Formula & Space group & System & Method & Shortest Al–Al distance [angstrom] & Minimum Al–Zr nearest-neighbor distance [angstrom] & Shortest Zr–Zr distance [angstrom] \\
\hline
Al$_{3}$Zr$_{4}$ & #191 & aluminum atoms randomly occupying zirconium lattice sites, 11% of Zr sites, equivalent to 6.2 per 100 total lattice sites & DFT (PBEsol) & 2.61 & 2.59 & 2.52 \\